V2RuRh3 [P2/m] by DFT (r2SCAN) -> distance between the nearest vanadium and rhodium atoms 2.61 Å, distance between the nearest vanadium and ruthenium atoms 2.62 Å
Mg2CuAgBi2 [Pm] by DFT (r2SCAN) -> Bi 6p PDOS per atom integrated over occupied states 4.3, bismuth 6p band centre (filled states only, Fermi level at zero) -3.17 eV
Cd1 Cu2 F9 Tl3 [No. 164] by DFT (r2SCAN) -> modulus of the Cu atomic spin moment with SO coupling 0.77 μ_B, net spin magnetisation including spin-orbit coupling 1.99 μB per formula unit
C34H26F2N10O4Pd [No. 2] by r²SCAN+rVV10 -> Pd 4d PDOS per atom integrated over occupied states 8.7, occupied Pd 4d band centre relative to the VBM -2.22 eV, C 2p PDOS per atom integrated over occupied states 2.7, occupied C 2p band centre relative to the VBM -5.54 eV, O 2p PDOS per atom integrated over occupied states 4.4, occupied O 2p band centre relative to the VBM -4.11 eV
Ca1 Mg1 Te2 [No. 59] by hybrid DFT (HSE06) -> calculated energy band gap 2.24 eV
Ni1 S4 Ti2 [No. 12] by DFT (r2SCAN) -> elastic constant C44 74.8 GPa, elastic constant C55 64.7 GPa, elastic constant C66 40.4 GPa, elastic constant C15 -0.9 GPa, elastic constant C25 9.5 GPa, elastic constant C35 0.9 GPa
ScTaAl [P4/nmm] by DFT (r2SCAN) -> free-carrier plasma frequency 3.60 eV, r.m.s. Fermi speed 4.57 ×10⁵ m/s, bulk resistivity × electron mean free path 18.6 ×10⁻¹⁶ Ω m², minimum plasma frequency 1.60 eV, highest plasma frequency ωp in any direction 4.26 eV, ρλ along the most favorable axis 13.8 ×10⁻¹⁶ Ω m²
AcMnOsGe2 [I-4m2] by DFT (r2SCAN) -> V/N 20.0 A^3/atom